α-cristobalite SiO2(101) with 4.9 single silanols per nm², etch step (*O)3SiF + HCl(g) → (*O)2SiClF + *OH (HCl breaking the Si-O back bond), 1.63 nm² cell by ωB97M-V//r²SCAN+rVV10 (remark: not checked against measurements) -> E_ads before reaction (negative = bound) -0.43 eV, reaction energy from the separated reactants to the product 0.79 eV, energy of reaction at the most stable site found, referenced to the separated reactants 0.10 eV
clean silicon (111) surface with a 2×2 array of adatoms, reaction SiH3CH3(g) → SiH2CH3* + H* (dissociative adsorption; SiH2CH3 goes to the Si rest atom and H to the Si adatom) at an adatom and the nearest rest atom (bare Si and bare Si), 1.54 nm² cell by r²SCAN+rVV10 (remark: not checked against measurements) -> E_ads before reaction (negative = bound) -0.31 eV, reaction energy relative to the separated reactants -1.98 eV